Calculated properties

Q: What does r²SCAN+rVV10 give for a free-standing (110) film of 3 cation layers cut from monoclinic (P21/c) HfO2 (bare) (remark: not checked against measurements; it may have no barrier to the lower form; only metastable; the k-mesh can miss a band edge)?
A: The electron affinity from the bulk band edge for the surface with the higher vacuum level is 1.57 eV and the electron affinity χ of the lower-E_vac face, referenced to the bulk conduction band minimum is 1.46 eV.

Task: estimate the r²SCAN+rVV10 result for an isolated slab with 8 metal-atom layers built from bulk ferroelectric Pca21 Hf0.5Zr0.5O2 in the (010) orientation (polar axis c, Hf and Zr in alternate planes, in-plane lattice relaxed, with areas as cut, bare) (remark: not checked against measurements; the k-mesh can miss a band edge).
Answer: electron affinity measured from the bulk EC to the mean of the two surface vacuum levels 3.17 eV

Task: estimate the r²SCAN+rVV10 result for an isolated slab with 8 metal-atom layers built from bulk ferroelectric Pca21 ZrO2 in the (011) orientation (polar c axis, F⁻ adsorption on the positive face and H⁺ adsorption on the negative face, 1 of each per 38 Å² surface cell) (remark: not checked against measurements; sensitive to the arrangement of H; the k-mesh can miss a band edge).
Answer: electron affinity χ of the positively poled surface, referenced to the bulk conduction band minimum 4.11 eV and depth of the bulk conduction band minimum below the vacuum level of the negative polar face 1.73 eV